crystal, theory, reaction barrier measured from the adsorbed reactant [eV], "apparent activation barrier, referenced to the gas-phase reactant [eV]"
the reaction cyclo[CH2CH2CH2CH2CHCH]* → cyclo[CH2CH2CH2CHCHCH]* + H* on Ru(0001), RPBE//rev-vdW-DF2, 0.22, 0.31